With harmonic transition-state theory on rev-vdW-DF2, we obtain for adsorbed Si₂Cl₆ → adsorbed SiCl₂SiCl₃ + adsorbed Cl on Co/Si-terminated CoSi(100) bearing 1.3 iPr-amd ligands per nm² (1.56 nm² cell, iPr-amd: N,N'-diisopropylacetamidinate) (remark: this method missed its lab check on clean surfaces' barriers; may be too fast, as any rise to the separated fragments isn't counted) a log10(k_1/s⁻¹), forward step, T = 200 °C of 11.8, a log10(k_1/s⁻¹), forward step, T = 300 °C of 12.0, a log10(k_1/s⁻¹), forward step, T = 400 °C of 12.1 and a log10 of the reactive sticking coefficient at 300 °C, neglecting site blocking by the layer of 0.0.
Calculations on cyclo[C(CH₂CH₃)(SiCl₂)CHCHCHCH]* → cyclo[C(CH₂CH₃)(SiCl)CHCHCHCH]* + Cl* on Co/Si-terminated CoSi₂(110) with harmonic transition-state theory on rev-vdW-DF2 (remark: this method missed its lab check on barriers) yield a log10(k_1/s⁻¹), forward step, T = 200 °C of 10.5, a log10(k_1/s⁻¹), forward step, T = 300 °C of 10.9, a log10(k_1/s⁻¹), forward step, T = 400 °C of 11.2 and a base-10 logarithm of the per-site reverse rate constant in s⁻¹ at 300 °C and unit coverages of 10.1.
Calculations on Ru(acac)2(CO)₂* → Ru(acac)(CO)₂* + acac* on Ru(101̄5) with 10.6 B nm⁻² preadsorbed (1.69 nm² cell, acac: acetylacetonate) with harmonic transition-state theory on optB88-vdW//rev-vdW-DF2 (remark: the same calculation in rev-vdW-DF2 missed its lab check on clean surfaces' barriers; the surface itself rearranges; the barrier may be too high, as the path starts above the reactants' lowest state; the search may have missed a lower arrangement of the layer; DFT didn't follow the whole path; may be too fast, as any rise to the separated fragments isn't counted) yield a log10(k_1/s⁻¹), forward step, T = 200 °C of 4.8, a log10(k_1/s⁻¹), forward step, T = 300 °C of 6.1 and a log10(k_1/s⁻¹), forward step, T = 400 °C of 7.0.
With harmonic transition-state theory on r²SCAN+rVV10//rev-vdW-DF2, we obtain for the reaction ZrCpCl* → Zr(Cp)* + Cl* on Al-terminated D023-ZrAl3(110) (remark: the same calculation in rev-vdW-DF2 missed its lab check on barriers) a log10(k_1/s⁻¹), forward step, T = 200 °C of 6.5, a log10(k_1/s⁻¹), forward step, T = 300 °C of 7.7, a log10(k_1/s⁻¹), forward step, T = 400 °C of 8.5 and a base-10 logarithm of the per-site reverse rate constant in s⁻¹ at 300 °C and unit coverages of 6.8.
Calculations on bond scission in Rh(CH₂CHCH₂)(CO)₂* to give Rh(CH₂CHCH₂)(CO)* and CO* on Rh(111) with a pre-existing NH adlayer of density 6.0 nm⁻² (simulation cell of 1.01 nm² in the surface plane) with harmonic transition-state theory on rev-vdW-DF2 (remark: this method missed its lab check on clean surfaces' barriers; the layer rearranges into a higher form than its reference, and a lower one may exist; may be too fast, as any rise to the separated fragments isn't counted) yield a log10(k_1/s⁻¹), forward step, T = 200 °C of 11.6, a log10(k_1/s⁻¹), forward step, T = 300 °C of 11.8, a log10(k_1/s⁻¹), forward step, T = 400 °C of 12.0 and a log10 of the reactive sticking coefficient at 300 °C, neglecting site blocking by the layer of 0.0.
Calculations on the decomposition of SiH₂Cl₂* into SiHCl₂* and H* over Si-terminated C54 TiSi₂(111) with C₆H₆ preadsorbed at 1.7 × 10¹⁴ cm⁻² (simulation cell of 1.82 nm² in the surface plane) with harmonic transition-state theory on r²SCAN+rVV10//rev-vdW-DF2 (remark: the same calculation in rev-vdW-DF2 missed its lab check on clean surfaces' barriers; it may split as it lands) yield a log10(k_1/s⁻¹), forward step, T = 200 °C of 11.9, a log10(k_1/s⁻¹), forward step, T = 300 °C of 12.1 and a log10(k_1/s⁻¹), forward step, T = 400 °C of 12.2.
With harmonic transition-state theory on rev-vdW-DF2, we obtain for AlH₂F(ads) → AlHF(ads) + H(ads) on Al-terminated Ni₂Al₃(101̄1) (remark: this method missed its lab check on barriers) a log10(k_1/s⁻¹), forward step, T = 200 °C of 8.8, a log10(k_1/s⁻¹), forward step, T = 300 °C of 9.5, a log10(k_1/s⁻¹), forward step, T = 400 °C of 10.1, a base-10 logarithm of the per-site reverse rate constant in s⁻¹ at 300 °C and unit coverages of 9.5 and a log10 of the probability of reaction per surface impingement from the gas at 300 °C of 0.0.
With harmonic transition-state theory on rev-vdW-DF2, we obtain for the reaction Al(C2H5)3Cl* + TiCpCl2* → Ti(C2H5)CpCl2* + Al(C2H5)2Cl* on Al-terminated Al3Ti(110) (remark: this method missed its lab check on barriers; only an estimate, as no saddle converged) a log10 k_fwd (s⁻¹ per site, unit coverages) at 200 °C of -6.1, a log10 k_fwd (s⁻¹ per site, unit coverages) at 300 °C of -3.0 and a log10 k_fwd (s⁻¹ per site, unit coverages) at 400 °C of -0.7.
Calculations on the reaction SiICH3* → CH3* + SiI* on Si/Ti-terminated Ti5Si3(0001) with harmonic transition-state theory on r²SCAN+rVV10//rev-vdW-DF2 (remark: the same calculation in rev-vdW-DF2 missed its lab check on barriers; run without spin, with rev-vdW-DF2's change with spin added; the program warned about an electronic state; the saddle has no imaginary mode on a rigid slab) yield a log10(k_1/s⁻¹), forward step, T = 200 °C of 0.0, a log10(k_1/s⁻¹), forward step, T = 300 °C of 2.4, a log10(k_1/s⁻¹), forward step, T = 400 °C of 4.1 and a base-10 logarithm of the per-site reverse rate constant in s⁻¹ at 300 °C and unit coverages of -0.1.
Calculations on the reaction Al(EtCp)Cl* → Al(EtCp)* + Cl* on Al/Co-terminated CoAl(110) with harmonic transition-state theory on RPBE//rev-vdW-DF2 (remark: an adsorbate's ring lies on the surface, and has nearly left its metal; the barrier may be too low, as DFT didn't follow the whole path) yield a log10(k_1/s⁻¹), forward step, T = 200 °C of -0.5, a log10(k_1/s⁻¹), forward step, T = 300 °C of 1.8 and a log10(k_1/s⁻¹), forward step, T = 400 °C of 3.3.
With harmonic transition-state theory on r²SCAN+rVV10//rev-vdW-DF2, we obtain for Al(CH3)2(Cp)* → Al(CH3)(Cp)* + CH₃* on the Al/Ni-terminated NiAl(110) surface (remark: the same calculation in rev-vdW-DF2 missed its lab check on barriers; an adsorbate's ring lies on the surface, and has nearly left its metal) a log10(k_1/s⁻¹), forward step, T = 200 °C of 6.4, a log10(k_1/s⁻¹), forward step, T = 300 °C of 7.6 and a log10(k_1/s⁻¹), forward step, T = 400 °C of 8.5.
Calculations on CHC(a) → CH(a) + C(a), RuAl(110), Al/Ru termination with harmonic transition-state theory on rev-vdW-DF2 (remark: this method missed its lab check on barriers) yield a log10(k_1/s⁻¹), forward step, T = 200 °C of 1.0, a log10(k_1/s⁻¹), forward step, T = 300 °C of 3.1, a log10(k_1/s⁻¹), forward step, T = 400 °C of 4.6 and a base-10 logarithm of the per-site reverse rate constant in s⁻¹ at 300 °C and unit coverages of -1.8.
Calculations on the elementary step SiH₃CH₃* → SiH₂CH₃* + H* on TaSi₂(101̄2) (Si termination) with CH₃O pre-adsorbed at 7.9 per nm² (simulation cell of 1.53 nm² in the surface plane) with harmonic transition-state theory on optB88-vdW//rev-vdW-DF2 (remark: the same calculation in rev-vdW-DF2 missed its lab check on clean surfaces' barriers; the surface itself rearranges; the layer rearranges into a lower form than its reference; an adsorbed state may be short-lived; it may split as it lands; the layer has a lower arrangement that the search missed; counts from the reactant's rearranged layer; the top may be too high, as its layer is in a higher form than the reactant's; the search may have missed a lower arrangement of the layer; may include a further rebuilding of the surface; the barrier may be far too high, as the top wasn't joined to the reactant; no saddle, as the path falls straight to the products) yield a log10(k_1/s⁻¹), forward step, T = 200 °C of 3.4, a log10(k_1/s⁻¹), forward step, T = 300 °C of 4.5 and a log10(k_1/s⁻¹), forward step, T = 400 °C of 5.2.
Calculations on the reaction N2H4* → NH2NH* + H* on Mo(110) precovered with 1.1 PhMe per nm² (1.75 nm² cell) with harmonic transition-state theory on RPBE//rev-vdW-DF2 yield a log10(k_1/s⁻¹), forward step, T = 200 °C of 8.1, a log10(k_1/s⁻¹), forward step, T = 300 °C of 8.9, a log10(k_1/s⁻¹), forward step, T = 400 °C of 9.5 and a base-10 logarithm of the per-site reverse rate constant in s⁻¹ at 300 °C and unit coverages of -2.5.
With harmonic transition-state theory on RPBE//rev-vdW-DF2, we obtain for SiH₃I(ads) → SiH₃(ads) + I(ads) on Si-terminated Mo₅Si₃(110) (remark: it probably has a faster way to split; only an estimate, as no saddle converged) a log10(k_1/s⁻¹), forward step, T = 200 °C of 7.6, a log10(k_1/s⁻¹), forward step, T = 300 °C of 8.4, a log10(k_1/s⁻¹), forward step, T = 400 °C of 9.0, a base-10 logarithm of the per-site reverse rate constant in s⁻¹ at 300 °C and unit coverages of -0.8 and a log10 of the probability of reaction per surface impingement from the gas at 300 °C of -3.7.
Calculations on the reaction Cu(hfac)(vtms)* → Cu(hfac)* + vtms* on Al-terminated θ-CuAl2(001) precovered with 1.6 CH3CH(CH2)CH3 per nm² (1.83 nm² cell, hfac: hexafluoroacetylacetonate, vtms: vinyltrimethylsilane, SiC5H12) with harmonic transition-state theory on RPBE//rev-vdW-DF2 (remark: the layer has a lower arrangement that the search missed; the barrier may be too high, as the path starts above the reactants' lowest state; the saddle has no imaginary mode on a rigid slab; the layer rearranges into a lower form than its reference; may be too fast, as any rise to the separated fragments isn't counted) yield a log10(k_1/s⁻¹), forward step, T = 200 °C of 3.4, a log10(k_1/s⁻¹), forward step, T = 300 °C of 5.1, a log10(k_1/s⁻¹), forward step, T = 400 °C of 6.4 and a log10 of the reactive sticking coefficient at 300 °C, neglecting site blocking by the layer of -5.8.
Calculations on the reaction TiF4* → TiF3* + F* on Al-terminated γ-TiAl(110) precovered with 8.8 H per nm² (simulation cell of 1.37 nm² in the surface plane) with harmonic transition-state theory on rev-vdW-DF2 (remark: this method missed its lab check on clean surfaces' barriers; may be too fast, as any rise to the separated fragments isn't counted) yield a log10(k_1/s⁻¹), forward step, T = 200 °C of 1.1, a log10(k_1/s⁻¹), forward step, T = 300 °C of 3.3, a log10(k_1/s⁻¹), forward step, T = 400 °C of 4.8 and a log10 of the reactive sticking coefficient at 300 °C, neglecting site blocking by the layer of 0.0.
Calculations on the reaction Hf(MeCp)2* + H* → Hf(MeCp)* + MeCpH* on Si-terminated HfSi(210) (axes b < c < a) (MeCpH: 1-methylcyclopentadiene) with harmonic transition-state theory on rev-vdW-DF2 (remark: this method missed its lab check on barriers; a lower minimum lies just before the saddle; only an estimate, as no saddle converged) yield a log10 k_fwd (s⁻¹ per site, unit coverages) at 200 °C of 6.6, a log10 k_fwd (s⁻¹ per site, unit coverages) at 300 °C of 7.7 and a log10 k_fwd (s⁻¹ per site, unit coverages) at 400 °C of 8.5.
Calculations on the reaction Ir(hfac)* + H* → Ir* + Hhfac* on Ir(111) (Hhfac: hexafluoroacetylacetone (enol), hfac: hexafluoroacetylacetonate) with harmonic transition-state theory on optB88-vdW//rev-vdW-DF2 (remark: the same calculation in rev-vdW-DF2 missed its lab check on barriers; only an estimate, as no saddle converged) yield a log10 k_fwd (s⁻¹ per site, unit coverages) at 200 °C of -5.2, a log10 k_fwd (s⁻¹ per site, unit coverages) at 300 °C of -2.5, a log10 k_fwd (s⁻¹ per site, unit coverages) at 400 °C of -0.5 and a base-10 logarithm of the per-site reverse rate constant in s⁻¹ at 300 °C and unit coverages of 4.4.
Calculations on the reaction HCl* → Cl* + H* on Al/Rh-terminated RhAl(110) precovered with 6.9 Cl per nm² (simulation cell of 1.01 nm² in the surface plane) with harmonic transition-state theory on rev-vdW-DF2 (remark: this method missed its lab check on clean surfaces' barriers; an adsorbed state may be short-lived) yield a log10(k_1/s⁻¹), forward step, T = 200 °C of 10.6, a log10(k_1/s⁻¹), forward step, T = 300 °C of 11.1 and a log10(k_1/s⁻¹), forward step, T = 400 °C of 11.4.
Calculations on the decomposition of MoOCl₄* to MoOCl₃* + Cl* over silicon-terminated Mo₃Si(110) with preadsorbed oxygen (14.8 atoms/nm²) (simulation cell of 1.35 nm² in the surface plane) with harmonic transition-state theory on optB88-vdW//rev-vdW-DF2 (remark: the same calculation in rev-vdW-DF2 missed its lab check on clean surfaces' barriers; the surface itself rearranges; an adsorbed state may be short-lived; only a state on top of the layer, and a chemisorbed one may have been missed; it may split as it lands; the layer has a lower arrangement that the search missed; the layer rearranges into a higher form than its reference, and a lower one may exist; may be too fast, as any rise to the separated fragments isn't counted) yield a log10(k_1/s⁻¹), forward step, T = 200 °C of 6.7, a log10(k_1/s⁻¹), forward step, T = 300 °C of 7.6 and a log10(k_1/s⁻¹), forward step, T = 400 °C of 8.3.
With harmonic transition-state theory on RPBE//rev-vdW-DF2, we obtain for the bond scission of adsorbed H₂O₂ that gives OOH* and H* on cobalt (0001) (remark: only an estimate, as no saddle converged; a reactant or product has no intact minimum; further bonds break past the saddle) a log10(k_1/s⁻¹), forward step, T = 200 °C of 6.2, a log10(k_1/s⁻¹), forward step, T = 300 °C of 7.4, a log10(k_1/s⁻¹), forward step, T = 400 °C of 8.3 and a log10 of the probability of reaction per surface impingement from the gas at 300 °C of -7.8.
With harmonic transition-state theory on r²SCAN+rVV10//rev-vdW-DF2, we obtain for the conversion of surface-bound Zn(C₂H₅)₂ and WOF₄ into surface-bound Zn(C₂H₅)₂F and WOF₃ on W(110) (remark: the same calculation in rev-vdW-DF2 missed its lab check on barriers; only an estimate, as no saddle converged; further bonds break past the saddle) a log10 k_fwd (s⁻¹ per site, unit coverages) at 200 °C of -11.8, a log10 k_fwd (s⁻¹ per site, unit coverages) at 300 °C of -7.5 and a log10 k_fwd (s⁻¹ per site, unit coverages) at 400 °C of -4.4.
Calculations on H elimination from adsorbed cyclo[CH₂CH₂CH₂CHCH] to cyclo[CH₂CH₂CHCHCH]* and H* on the ZrSi₂(021) surface terminated by Si (axes c < a < b) with harmonic transition-state theory on r²SCAN+rVV10//rev-vdW-DF2 (remark: the same calculation in rev-vdW-DF2 missed its lab check on barriers) yield a log10(k_1/s⁻¹), forward step, T = 200 °C of 1.7, a log10(k_1/s⁻¹), forward step, T = 300 °C of 3.8, a log10(k_1/s⁻¹), forward step, T = 400 °C of 5.2, a base-10 logarithm of the per-site reverse rate constant in s⁻¹ at 300 °C and unit coverages of 2.9 and a log10 of the probability of reaction per surface impingement from the gas at 300 °C of -1.5.